First-principles data

PBE run on MoReS4 (molybdenum rhenium sulfide), substitutional Bi on the Re site in a sheet, in-plane strain ε_xx = ε_yy = +1.6%, 25% Bi finished: density of states within about 0.4 eV of the Fermi level = 0.171 states/eV per atom
PBEsol run on La2Ru6SiGe3 (P-6m2) finished: density of states within about 0.4 eV of the Fermi level = 0.892 states/eV per atom, energy of mixing from LaRu3Ge2 and LaRu3Si2 in the P6/mmm structure = 1.575 meV/atom